Calculated properties

| Formula | Symmetry | System | Functional | Remark | Result |
|---|---|---|---|---|---|
| monoclinic hafnia | - | As_{O} center, O site type: 3 × Hf at mean 2.08 Å, spin polarization 0 μB at q = +1 and 1 μB at q = 0 | HSE06 | it has rearranged away from the named sites; one charge is never the lowest (negative U); such energies were too low in their lab check | E_em for electron capture at q = +1 (vertical, if radiative) 0.34 eV; E_opt (vertical), electron photoionization to the conduction band from charge 0 3.79 eV |
| 4H-silicon carbide | #186 | C_{Si}-H_{i} complex, Si_h site, net magnetic moment 0 μB at q = +1 and 1 μB at q = 0, not the lowest-energy form but a metastable one at q = +1 | r²SCAN | such energies were too low in their lab check | E_em for electron capture at q = +1 (vertical, if radiative) 1.24 eV; E_opt (vertical), electron photoionization to the conduction band from charge 0 1.87 eV; E_em for hole capture at q = 0 (vertical, if radiative) 0.74 eV; vertical photoionisation energy for hole release from charge state +1 1.37 eV |
| beta-silicon nitride | - | Pb_{Si} center, μ_tot(q = 0) = 0 μB, μ_tot(q = -1) = 1 μB | HISS | one charge is never the lowest (negative U); such values missed their lab check | E_em for electron capture at q = 0 (vertical, if radiative) 0.92 eV; E_opt (vertical), electron photoionization to the conduction band from charge -1 3.06 eV; E_em for hole capture at q = -1 (vertical, if radiative) 3.56 eV; vertical photoionisation energy for hole release from charge state 0 5.71 eV |
| Si (silicon) | - | Mg_{Si} center, μ_tot(q = 0) = 2 μB, μ_tot(q = -1) = 1 μB | r²SCAN | the spin is unsure; such energies were too low in their lab check | E_em for electron capture at q = 0 (vertical, if radiative) 0.39 eV; E_opt (vertical), electron photoionization to the conduction band from charge -1 0.51 eV; E_em for hole capture at q = -1 (vertical, if radiative) 0.26 eV; vertical photoionisation energy for hole release from charge state 0 0.38 eV |
| alpha-quartz silicon dioxide | - | Hf_{Si}-V_{O} complex, total spin moment of 0 μB in the +2 charge state and 1 μB in the +1 charge state, with a metastable structure in the +1 charge state | DD-r2SCAN | it has rearranged away from the named sites; one charge is never the lowest (negative U); an unsure charge correction; such values missed their lab check | E_em for electron capture at q = +2 (vertical, if radiative) 1.97 eV; E_opt (vertical), electron photoionization to the conduction band from charge +1 5.86 eV; E_em for hole capture at q = +1 (vertical, if radiative) 4.72 eV; vertical photoionisation energy for hole release from charge state +2 8.61 eV |